Computed values

According to PBEsol, Ca2MgY [P4mm, #99] has an elastic Debye temperature of 241.6 K.